First-principles data

HSE06 gives a Ca–Mg defect pair (CaGa–MgGa) in alpha-GaN (charge -1, spin 1/2, about Cs symmetry, nucleus: Ga with 4 N at 1.93 to 1.95 Å, 4.65 Å from the atom with the most spin, mean of 2 alike) a quadrupole coupling eQVzz/h of ⁶⁹Ga of -3.66 MHz, a field-gradient asymmetry η of 0.54, a net spin on the atom (in its Voronoi cell) of 0.003 electrons, a net p spin on the atom (in its PAW sphere) of 0.003 electrons and a net d spin on the atom (in its PAW sphere) of 0.001 electrons.